First-principles data

[r2SCAN+rVV10, against HSE06's band edges] KNaTe (space group Pnma), Sb on Te's site: position of the defect's donor level below E_CBM = 2.49 eV, dopant acceptor level above the VBM = 1.46 eV, depth ΔE of the deepest defect level from the closer of Ec and Ev = 1.43 eV